C6H6BrNO2 [P21/c]
functional: r2SCAN+rVV10 shifted to the HSE06 gap
direct-transition absorption onset at α = 1 × 10⁴ cm⁻¹: 3.37 eV
calculated blueshift of the absorption onset from the bandgap: 0.03 eV
direct-transition absorption onset at α = 10 × 10⁴ cm⁻¹: 3.76 eV
linear absorption coefficient (direct transitions, 589 nm): 0.00 per μm
ideal solar cell efficiency for a 0.5 μm thick absorber with direct absorption only: 1.9 %